r2SCAN+SOC run on Cr3Si-type AlMo3, tin on the aluminum site (Sn(Al)), 1-in-8 replacement finished: near-Fermi-level density of states (DOS, window half-width ≈ 0.4 eV) = 0.448 states/eV per atom
r²SCAN run on Hf6CN5 in R-3, neutral C vacancy, 48-atom cell finished: near-Fermi-level density of states (DOS, window half-width ≈ 0.4 eV) = 0.248 states/eV per atom
GGA-PBEsol run on Nb2PdSi2 in P4/mbm finished: near-Fermi-level density of states (DOS, window half-width ≈ 0.4 eV) = 0.549 states/eV per atom
r²SCAN run on AgAu7In6Sn2 in Pmm2, neutral gold antisite on the indium site (Au(In)) (site 4 of 4), supercell size: 32 atoms finished: near-Fermi-level density of states (DOS, window half-width ≈ 0.4 eV) = 0.316 states/eV per atom
GGA-PBEsol run on Ba2MoO6Ti in Fm-3m, neutral molybdenum vacancy defect (Vac(Mo)), supercell size: 40 atoms (remark: doubtful) finished: near-Fermi-level density of states (DOS, window half-width ≈ 0.4 eV) = 0.114 states/eV per atom
r²SCAN run on Mo2Si5Ti4 in C2/c, carbon on the silicon site (C(Si)) (next to 4 Mo, 2 Si and 4 Ti), 1-in-20 replacement finished: near-Fermi-level density of states (DOS, window half-width ≈ 0.4 eV) = 0.465 states/eV per atom
MS-PBEl run on Mo2ReS5Te in Cm, bismuth on the tellurium site (Bi(Te)), 1-in-4 replacement finished: near-Fermi-level density of states (DOS, window half-width ≈ 0.4 eV) = 0.263 states/eV per atom
AM05 run on Ir2ZnGa in Fm-3m (remark: doubtful) finished: near-Fermi-level density of states (DOS, window half-width ≈ 0.4 eV) = 0.328 states/eV per atom